At the transition-state theory on rev-vdW-DF2//r2SCAN+rVV10 level, HfCl4 adsorbed on a full inhibitor layer of butanal (bound by butanal → C4H7O* + H*; 3.8 per nm²) on bare (001) face of TiSi2 in the C54 structure (Strukturbericht notation) (lateral cell area 1.57 nm², under 10 Pa of gas) (remark: not checked against measurements; the inhibitors move aside, over an unknown barrier; the slab has a lower form; with estimated vibrations) shows a log10 of the equilibrium site occupancy (fraction of sites) by the intact molecule at 250 °C, neglecting reactions of -1.6.
According to transition-state theory on optB88-vdW//r2SCAN+rVV10, aniline adsorbed on bare Rh(111) (0.99 nm² cell, gas at 10 Pa) (remark: not checked against measurements; its electronic state is in doubt; r2SCAN+rVV10's magnetism here may be an artefact) has a log10 of the equilibrium site occupancy (fraction of sites) by the intact molecule at 250 °C, neglecting reactions of 0.0.
According to transition-state theory on rev-vdW-DF2//r2SCAN+rVV10, MoCl5 adsorbed on a full inhibitor layer of butylphosphonic acid (bound by BuPO3H2 → PC4H10O3* + ½ H2; 5.4 per nm²) on bare W(110) slab (lateral cell area 1.48 nm², under 10 Pa of gas) (remark: not checked against measurements; each molecule is taken to wait as the bound ion; the adsorbed precursor is ionized, so this holds only at about one per cell; with estimated vibrations) has a log10 of the equilibrium site occupancy (fraction of sites) by the intact molecule at 400 °C, neglecting reactions of -1.0.
At the transition-state theory on HSE06-D3(BJ)//r2SCAN+rVV10 level, Mo(CO)6 adsorbed on a full inhibitor layer of butylamine (bound by BuNH2 + OH* → C4H10N* + H2O; 3.6 per nm²) on a-Al2O3 slab with 7.2 surface OH per nm² (lateral cell area 1.11 nm², under 10 Pa of gas) (remark: not checked against measurements; one patch of a glass that a learned potential made; the slab has a lower form; with estimated vibrations) shows a log10 of the equilibrium site occupancy (fraction of sites) by the intact molecule at 250 °C, neglecting reactions of -8.6.
At the transition-state theory on r2SCAN+rVV10 level, methoxo(methyl)bis(methylcyclopentadienyl)hafnium adsorbed on a full inhibitor layer of acetylacetone (enol) (bound by Hacac → C5H7O2* + ½ H2; 2.5 per nm²) on bare Ru(0001) slab (lateral cell area 1.57 nm², under 10 Pa of gas) (remark: not checked against measurements; with estimated vibrations) shows a log10 of the equilibrium site occupancy (fraction of sites) by the intact molecule at 250 °C, neglecting reactions of -6.1.
According to transition-state theory on HSE06-D3(BJ)//r2SCAN+rVV10, H2 adsorbed on a full inhibitor layer of aniline (bound by aniline + OH* → C6H6N* + H2O; 3.6 per nm²) on (0001) surface of wurtzite CoO bearing 5.7 bridging OH groups per square nanometre, representing cobalt native oxide (lateral cell area 1.40 nm², under 10 Pa of gas) (remark: r2SCAN+rVV10 missed its lab check on layers' densities and losses; includes a rearrangement of the surface; the reference surface relaxed to a lower form) has a log10 of the equilibrium site occupancy (fraction of sites) by the intact molecule at 250 °C, neglecting reactions of -8.1.
At the transition-state theory on r2SCAN+rVV10 level, MoO2Cl2 adsorbed on a full inhibitor layer of CF3C2H4SH (bound by CF3C2H4SH + NH2* → C3H4SF3* + NH3; 3.4 per nm²) on amorphous Si3N4 with 4.3 NH2 and 4.3 NH per nm² (1.16 nm² cell, gas at 10 Pa) (remark: not checked against measurements; one patch of a glass that a learned potential made; the slab has a lower form; with estimated vibrations) shows a log10 of the equilibrium site occupancy (fraction of sites) by the intact molecule at 400 °C, neglecting reactions of -9.2.
At the transition-state theory on optB88-vdW//r2SCAN+rVV10 level, dicarbonyl(methylcyclopentadienyl)(nitrosyl)molybdenum adsorbed on a full inhibitor layer of (dimethylamino)trimethylsilane (bound by SiMe3(NMe2) → SiC5H14N* + ½ H2; 2.0 per nm²), less one molecule per cell, on bare Mo(110) slab (lateral cell area 1.54 nm², under 10 Pa of gas) (remark: not checked against measurements; the adsorbed molecule has taken so much charge that it has all but reacted; with estimated vibrations) shows a log10 of the equilibrium site occupancy (fraction of sites) by the intact molecule at 250 °C, neglecting reactions of 0.0.